DFT results

With PBEsol+DMFT, we obtain for a (111) film of VPd3 (about 11 Å thick) a largest lasting moment of a d shell in the paramagnet of 2.460 μB and a largest instantaneous moment of a d shell of 2.860 μB.
Calculations on a neutral vacant Co site (next to 4 Fe, 5 Ni and 3 Pt) in Co2 Fe3 Ni4 Pt3 (space group Pm) (24 atoms per supercell) with DFT-PBEsol yield a density of states within about 0.4 eV of the Fermi level of 0.885 states/eV per atom, a spin polarisation near the Fermi level of -41.01 %, a net spin moment of the cell of 29.48 μB and a largest spin moment on one atom of 2.967 μB.